Computed values

r2SCAN meta-GGA run on amorphous InGaZnO_x (In/Ga/Zn molar ratio 4/1/1), In atom (bonded to 6 O; 3.94 Å from the defect) at interstitial H (charge +1; as a hydroxyl; nearest metals Zn at 2.3 Å, Ga at 2.5 Å, In at 2.6 Å, In at 3.4 Å and In at 3.4 Å) (remark: not checked against measurements; a learned potential made the glass; includes a lasting rearrangement of the glass; without the cell's charged background, about 0.2 eV higher per unit of positive charge; with the core hole its sign may differ) finished: In 1s binding energy shift in the initial-state approximation, relative to the In mean in the pristine film = 0.44 eV, In 1s binding energy shift in the initial-state approximation, relative to the same atom without the defect = -0.23 eV
rev-vdW-DF2 run on a-InGaZnO₄ surface at a coverage of 6.9 OH/nm², band of the O-H stretch of weakly hydrogen-bonded OH bonded to Ga and In (one mode per cell) at the reacting site after the step O-H* + Si2Cl6 → O-Si(SiCl3)Cl2* + HCl (SiCl3 = trichlorosilyl), cell covering 1.2 square nanometres (remark: such values missed their lab check in r2SCAN+rVV10; one small patch, and a learned potential made the glass; the product may have lower forms) finished: harmonic frequency = 3583 cm^-1